r2SCAN+rVV10 predicts that InMe3 adsorbed on bare Ge(111), with adatoms and rest atoms (2×2) (coverage 0.60 × 10¹⁴ cm⁻², molecular state) (remark: at best metastable, as a reacted form is lower in r2SCAN+rVV10) has a shortest bond length between an In atom of the adsorbate and an Ge atom of the surface of 2.81 Å and a largest Δd(In-C) on adsorption of 0.029 Å.